First-principles data

formula & system & theory & remark & result \\
\hline
the reaction RuCl2(CO)3* → RuCl(CO)3* + Cl* on Ru(0001) precovered with 3.9 C2H5 per nm² & 1.02 nm² cell & RPBE//rev-vdW-DF2 & the saddle has no imaginary mode on a rigid slab; the layer rearranges into a higher form than its reference, and a lower one may exist & E$_a$ from the adsorbed reactant 0.38 eV; transition-state level on the energy profile, with the gas-phase reactant as zero -0.97 eV; change in apparent activation energy relative to the clean surface, both measured from the gas phase 1.72 eV \\
reaction Rh(C2H4)2(Cp)* → Rh(cyclo[CCHCHCHCH])(C2H4)2* + H* on Rh(111) precovered with 7.6 CO per nm² & simulation cell of 1.57 nm² in the surface plane & optB88-vdW//rev-vdW-DF2 & the same calculation in rev-vdW-DF2 missed its lab check on clean surfaces' barriers & E$_a$ from the adsorbed reactant 0.89 eV; change in apparent activation energy relative to the clean surface, both measured from the gas phase -0.49 eV \\